formula & case & functional & remark & result \\
\hline
Si substituting for Mo at the coincidence interface of tetragonal MoSi2(110) with Ru(0001) & one antisite atom per 1.24 nm², matched at 7:19 surface cells, rotated by 4.2°, Ru strained by 1.6% and 1.3% & r2SCAN & this method missed its lab check; an idealized interface, with no sites tried inside the Ru; a lower structure may exist; a lower, rearranged form isn't counted; the conductor would break within itself first & Rice-Wang change in the work of separation per antisite atom (negative if embrittling) (antisite atom on the Ru fracture surface) -1.58 eV; change in the work of separation per area (antisite atom on the Ru fracture surface) -0.20 J/m² \\
Sc_Al substitution at the metastable configuration of the coincidence-site-lattice interface between Al3Sc(111) and N-terminated wurtzite AlN(000-1) & one antisite atom per 1.16 nm², matched at 4:13 surface cells, rotated by 13.9°, AlN strained by 3.2% and 3.2% & r2SCAN & this method missed its lab check; an idealized interface, with no sites tried inside the AlN; the clean interface may be only metastable; the fracture surfaces are metastable; the conductor would break within itself first; includes a transfer of charge that parted faces wouldn't have & Rice-Wang change in the work of separation per antisite atom (negative if embrittling) (antisite atom on the AlN fracture surface) -4.29 eV; change in the work of separation per area (antisite atom on the AlN fracture surface) -0.59 J/m² \\
substitutional Al on Ir sites at the IrAl(110)/O-terminated α-quartz SiO2(0001) coincidence interface & one antisite atom per 1.27 nm², matched at 10:6 surface cells, rotated by 0°, SiO2 strained by 1.4% and -0.6% & r2SCAN & this method missed its lab check; an idealized interface, with no sites tried inside the SiO2; the partner has distorted; the host has moments that may be an artifact; the conductor would break within itself first; the fracture surfaces are metastable; the bare oxygen-rich face may have a lower form & Rice-Wang change in the work of separation per antisite atom (negative if embrittling) (antisite atom on the IrAl fracture surface) 0.74 eV; change in the work of separation per area (antisite atom on the IrAl fracture surface) 0.09 J/m² \\